Relaxed structures from a DFT study of a free-standing (100) film of 8 cation layers cut from tetragonal (P42/nmc) HfO2; indexed on a 3.6 × 3.6 × 5.2 Å cell, with 3 × (O added as a peroxide) on each face per 37 Å² cell

They can include metastable forms, forms that only their symmetry keeps from distorting, and reference structures, such as a clean host or a free molecule. Many lattices were held, and may come from another functional. Learned potentials proposed many of the starting structures, and made any amorphous part.

A film (16 Hf and 38 O atoms), relaxed in r2SCAN+rVV10:
54
Lattice="5.1571 0 0 0 7.1306 0 0 0 29.3" pbc="T T F"
O 1.269 1.072 6.996
O 1.342 4.668 7.294
O 3.877 6.186 7.486
O 1.086 1.915 8.202
Hf 2.419 0.147 8.383
O 3.934 5.046 8.39
O 3.62 1.873 8.47
O 1.328 5.482 8.523
Hf 2.423 3.541 8.565
Hf 4.92 1.761 10.008
O 1.031 3.437 10.12
O 3.659 7.029 10.149
O 1.072 0.119 10.158
Hf 5.057 5.371 10.204
O 3.649 3.67 10.29
O 1.473 5.326 11.833
O 4.117 1.73 11.909
Hf 2.562 0.003 11.972
Hf 2.548 3.566 12.041
O 4.06 5.421 12.046
O 1.576 1.8 12.146
Hf 0.01 1.778 13.716
O 1.048 7.077 13.706
O 3.633 0.067 13.781
O 3.627 3.533 13.751
O 1.051 3.615 13.806
Hf 5.136 5.345 13.775
Hf 2.607 0.022 15.528
O 1.529 1.733 15.515
O 4.133 1.861 15.548
O 4.106 5.302 15.545
Hf 2.578 3.546 15.603
O 1.551 5.408 15.592
O 1.008 3.555 17.158
O 3.675 0.053 17.264
Hf 0 1.785 17.334
Hf 0.054 5.345 17.28
O 3.62 3.54 17.409
O 1.1 0.011 17.491
O 4.095 5.459 19.032
Hf 2.683 0.032 19.107
O 4.086 1.688 19.154
O 1.527 1.912 19.183
O 1.544 5.223 19.169
Hf 2.826 3.552 19.314
Hf 0.16 5.335 20.747
O 1.249 0.133 20.789
O 4.128 3.659 20.85
Hf 0.178 1.941 20.93
O 3.8 6.833 20.923
O 1.508 3.724 21.111
O 3.866 0.852 21.814
O 1.231 6.462 22.027
O 1.347 2.861 22.304

A film (16 Hf and 38 O atoms), relaxed in r2SCAN+rVV10:
54
Lattice="5.1571 0 0 0 7.1306 0 0 0 29.1" pbc="T T F"
O 1.247 2.511 6.986
O 1.317 6.039 7.288
O 3.854 4.522 7.474
O 1.067 1.662 8.188
Hf 2.399 3.43 8.375
O 3.914 5.663 8.379
O 3.599 1.704 8.459
O 1.307 5.225 8.517
Hf 2.403 0.035 8.556
Hf 4.901 1.816 9.995
O 1.015 0.145 10.112
O 1.055 3.452 10.15
O 3.642 3.682 10.141
Hf 5.038 5.334 10.194
O 3.632 7.035 10.28
O 1.455 5.382 11.815
O 4.104 1.848 11.895
Hf 2.535 0.009 12.033
Hf 2.548 3.569 11.971
O 4.036 5.289 12.043
O 1.56 1.774 12.147
O 3.623 0.063 13.744
Hf 0 1.803 13.708
O 1.042 3.637 13.694
O 3.62 3.492 13.776
Hf 5.127 5.355 13.757
O 1.044 7.081 13.799
O 1.527 1.841 15.481
O 4.104 5.377 15.517
Hf 2.565 0.021 15.578
O 4.116 1.738 15.562
Hf 2.615 3.56 15.552
O 1.541 5.304 15.607
O 1.015 0.042 17.162
Hf 0.015 1.797 17.306
O 3.674 3.575 17.305
Hf 0.048 5.368 17.281
O 1.093 3.549 17.445
O 3.625 7.082 17.366
O 1.573 5.467 19.023
O 1.621 1.715 19.136
O 4.169 1.787 19.133
Hf 2.618 3.579 19.139
O 4.132 5.279 19.133
Hf 2.792 0.035 19.246
O 1.349 3.647 20.822
Hf 0.197 5.299 20.751
O 4.125 0.128 20.882
Hf 0.22 1.917 20.886
O 3.955 3.669 20.897
O 1.532 6.91 20.988
O 1.491 0.819 22.011
O 4.099 6.296 21.989
O 4.046 2.833 22.114

A film (16 Hf and 38 O atoms), relaxed in r2SCAN+rVV10:
54
Lattice="5.1571 0 0 0 7.1306 0 0 0 29.1" pbc="T T F"
O 3.703 4.612 6.996
O 3.651 0.947 7.119
O 1.098 2.597 7.092
O 1.06 1.568 8.125
O 3.626 1.911 8.224
Hf 2.366 3.696 8.218
O 3.789 5.452 8.209
O 1.24 5.429 8.273
Hf 2.389 7.083 8.351
Hf 4.954 1.818 9.871
O 0.961 3.506 9.965
O 3.57 3.565 9.971
Hf 5.119 5.36 9.954
O 3.604 7.07 9.972
O 1.005 0.108 10.078
O 4.109 1.741 11.747
O 1.49 5.331 11.676
Hf 2.532 0.017 11.82
Hf 2.566 3.577 11.798
O 4.071 5.355 11.788
O 1.562 1.821 11.917
Hf 0.016 1.798 13.531
O 3.617 3.546 13.544
Hf 5.124 5.338 13.541
O 1.036 7.092 13.499
O 3.631 0.014 13.581
O 1.048 3.61 13.616
Hf 2.613 0.014 15.343
O 1.537 1.728 15.318
O 4.134 1.848 15.342
O 4.118 5.29 15.343
Hf 2.581 3.551 15.395
O 1.558 5.407 15.386
O 1.013 3.552 16.958
O 3.688 0.046 17.066
Hf 0.009 1.781 17.133
Hf 0.06 5.341 17.072
O 3.625 3.526 17.205
O 1.113 0.004 17.284
O 4.105 5.45 18.828
Hf 2.692 0.023 18.91
O 4.095 1.68 18.954
O 1.533 1.904 18.979
O 1.555 5.218 18.97
Hf 2.834 3.545 19.109
Hf 0.168 5.325 20.545
O 1.258 0.126 20.589
O 4.135 3.651 20.648
Hf 0.185 1.933 20.73
O 3.809 6.825 20.723
O 1.515 3.714 20.908
O 3.875 0.843 21.616
O 1.24 6.453 21.825
O 1.35 2.855 22.104
